## 4H-SiC (P63mc) with Ti on 2.78% of the C sites (1.3×10²¹ cm⁻³), periodic array of neutral dopants, site beside 4 Si (quasi-cubic), at the undoped r2SCAN lattice, site symmetry m, no spin-orbit coupling
HSE06 on r2SCAN geometries results
remark: not checked against measurements
calculated first moment of the second-lowest in-gap impurity band, measured from the VBM: 1.37 eV
calculated E − EV at the bottom of the second-lowest in-gap impurity band: 1.31 eV
calculated E_top of the second-lowest in-gap impurity band − E_VBM: 1.49 eV
filling of the second-lowest impurity band in the gap: 100 %
percentage of the second-lowest gap impurity band residing on the Ti atom: 46 %
percentage of the second-lowest in-gap impurity band on the neighbors of Ti: 22 %

## Se-doped β-Ga2O3 (C2/m, 5.56% of O sites substituted, 3.2×10²¹ cm⁻³), neutral dopant superlattice, 3 Ga nearest neighbors, 1 of them tetrahedrally coordinated, lattice fixed at the undoped r2SCAN value, without SOC
TASK on r2SCAN geometries results
remark: not checked against measurements; the valence band edge is ill-defined
calculated first moment of the second-lowest in-gap impurity band, measured from the VBM: 0.73 eV
calculated E − EV at the bottom of the second-lowest in-gap impurity band: 0.51 eV
calculated E_top of the second-lowest in-gap impurity band − E_VBM: 0.94 eV
filling of the second-lowest impurity band in the gap: 100 %
percentage of the second-lowest gap impurity band residing on the Se atom: 36 %
percentage of the second-lowest in-gap impurity band on the neighbors of Se: 10 %